compound; case; functional; remark; result
amorphous InGaZnO_x (In/Ga/Zn molar ratio 2/2/1); Zn atom (bonded to 4 O at 1.98 to 2.09 Å), quenched sample no. 8, free of defects; HSE06 on r2SCAN geometries; "such values missed their lab check; a learned potential made the glass"; ⁶⁷Zn NMR quadrupolar coupling parameter C_Q 17.1 MHz
amorphous In-Ga-Zn oxide (In:Ga:Zn = 1:2:1); "Zn atom (bonded to 4 O; 3.62 Å from the defect) at interstitial H (charge -1; as a hydroxyl; nearest metals Ga at 2.5 Å, Ga at 2.6 Å, Ga at 2.6 Å, In at 2.7 Å and Ga at 3.4 Å)"; HSE06 on r2SCAN geometries; "such values missed their lab check; a learned potential made the glass; metals trap two of the electrons, and in HSE06 such forms are almost never as stable as charge +1; includes a lasting rearrangement of the glass; the sign means little, as η is near 1"; ⁶⁷Zn NMR quadrupolar coupling parameter C_Q -20.4 MHz
amorphous In-Ga-Zn oxide (In:Ga:Zn = 4:2:3); Zn atom (bonded to 4 O at 1.91 to 2.00 Å) (the higher in coupling of 2 such), defect-free, quenched sample 3; DFT (r2SCAN); "such values missed their lab check; a learned potential made the glass"; "⁶⁷Zn NMR quadrupolar coupling parameter C_Q 18.1 MHz; EFG asymmetry parameter η 0.06"
amorphous InGaZnO4; "Zn atom (neighbours O at 2.08, 2.13, 2.15 and 2.15 Å; H at 1.58 Å; nearest metal Zn at 2.73 Å; 1.58 Å from the defect) at an O vacancy holding one H (charge -1; as H on metal; the missing O was bonded to 1 In and 3 Zn; nearest metals In at 1.4 Å, Zn at 2.2 Å, Zn at 2.4 Å, Zn at 3.0 Å and In at 3.2 Å)"; LAK on r2SCAN geometries; "such values missed their lab check; a learned potential made the glass; metals trap two of the electrons, and in HSE06 such forms are almost never as stable as charge +1; includes a lasting rearrangement of the glass"; "⁶⁷Zn NMR quadrupolar coupling parameter C_Q -24.1 MHz; EFG asymmetry parameter η 0.82"